Simulation summary

Within DFT-r2SCAN, GaAl4Zn2Ba in Immm, No. 71 is found to have an energy of formation of -0.18 eV/atom.

cubic Cs2NaAlF6 in Fm-3m was studied in PBEsol+D3 (remark: doubtful: it includes the strain energy of another functional's geometry), where its energy of formation equals -3.35 eV/atom.

Within r2SCAN+rVV10, CuBa2O3 in Immm, No. 71 is found to have an energy of formation of -2.25 eV/atom.

Cd3BeS4 in I-42m, No. 121 was studied in r2SCAN+rVV10, where its energy of formation equals -0.93 eV/atom.

AlGaIn3Sb5 in Imm2, No. 44 was studied in vdW-DF3-opt1 (remark: doubtful: it includes the strain energy of another functional's geometry), where its energy of formation equals -0.09 eV/atom.

ScYCS in P63mc, No. 186 was studied in PET-OMat-S (machine-learned potential), where its energy of formation equals -1.31 eV/atom.

IrCoCu2S4 in Pm, No. 6 was studied in DFT (LDA), where its energy of formation equals -0.40 eV/atom.

Within DFT-r2SCAN, Ti3Hf2Ge4 in P21/c, No. 14 is found to have an energy of formation of -0.82 eV/atom.

Within DFT-r2SCAN, Mo10CuRhAl4 in I-42m is found to have an energy of formation of -0.14 eV/atom.

AgTi2Zr3 in P4/mmm, No. 123 was studied in BLYP (remark: doubtful: it includes the strain energy of another functional's geometry), where its energy of formation equals -0.02 eV/atom.

BiAuRb2 in Cmcm, No. 63 was studied in r2SCAN+D3(BJ)-ATM, where its energy of formation equals -0.51 eV/atom.

Rb4TeSSe4 in Cm was studied in DFT-r2SCAN, where its energy of formation equals -0.96 eV/atom.

Al4ScY3 in P4/mmm, No. 123 was studied in r2SCAN+D3(BJ)-ATM, where its energy of formation equals -0.47 eV/atom.

Within PBEsol+D3, an isolated sheet of GaInSeTe in P3m1, No. 156 (1-layer-thick film) (remark: doubtful: it includes the strain energy of another functional's geometry) is found to have an energy of formation of -0.28 eV/atom.

PdCa6Sb2 in P-62m, No. 189 was studied in DFT-HSE06 (remark: doubtful: it includes the strain energy of another functional's geometry), where its energy of formation equals -0.81 eV/atom.

wurtzite-stannite ZnCu2GeS4 was studied in DFT-r2SCAN, where its energy of formation equals -0.57 eV/atom.

Within revTPSS, Ta2LuYO8 in I-4, No. 82 (remark: doubtful: it includes the strain energy of another functional's geometry) is found to have an energy of formation of -3.23 eV/atom.

Sn4HfSe10 in P-3m1, No. 164 was studied in DFT (LDA), where its energy of formation equals -0.53 eV/atom.

Bi2Se3O10 in C2/c, No. 15 was studied in MACE-MPA-0+D3(BJ) (machine-learned potential), where its energy of formation equals -1.19 eV/atom.

Within SevenNet-l3i5 (machine-learned potential), Sc6As2S in C2/m, No. 12 is found to have an energy of formation of -1.07 eV/atom.

GaIn2TeSe2 in Cm, No. 8 was studied in r2SCAN+D3(BJ)+SOC (remark: doubtful: it includes the strain energy of another functional's geometry), where its energy of formation equals -0.57 eV/atom.

RuAsSe in P21/c, No. 14 was studied in DFT-PBEsol, where its energy of formation equals -0.46 eV/atom.

Within DFT-HSE06, InZn2Sb2 in P-3m1, No. 164 (remark: doubtful: it includes the strain energy of another functional's geometry) is found to have an energy of formation of -0.05 eV/atom.

Within OFR2, BaH2O7Br2 in C2/c, No. 15 is found to have an energy of formation of -0.83 eV/atom. In the lab, it shows a formation enthalpy of -1003 kJ/mol (monoclinic).

Within DFT-r2SCAN, an isolated sheet of Sn2NbS4Se2 in C2/m, No. 12 (1-layer-thick film) (remark: doubtful: it includes the strain energy of another functional's geometry) is found to have an energy of formation of -0.62 eV/atom.

LiPtLa2InMg3 in Cm, No. 8 was studied in DFT-HSE06 (remark: doubtful: it includes the strain energy of another functional's geometry), where its energy of formation equals -0.49 eV/atom.

Mn2FePtNi2 in P4mm was studied in DFT-PBEsol, where its energy of formation equals -0.02 eV/atom.

GaIn2AsSb2 in I-4m2, No. 119 was studied in DFT-PBEsol, where its energy of formation equals -0.11 eV/atom.

Within MS-B86bl, VH4O2Cl2 in C2/m, No. 12 (remark: not the ground state; doubtful: it relaxed to a cell whose proportions differ from the given one's by over 8%) is found to have an energy of formation of -1.05 eV/atom.

Within PET-OMat-S (machine-learned potential), ZnSc2N in Cmcm, No. 63 is found to have an energy of formation of -1.13 eV/atom.

Sn3Ga2Zn3N8 in P-4, No. 81 was studied in vdW-DF3-opt1, where its energy of formation equals -0.21 eV/atom.

BaBrI in P-62m, No. 189 was studied in AM05, where its energy of formation equals -2.33 eV/atom.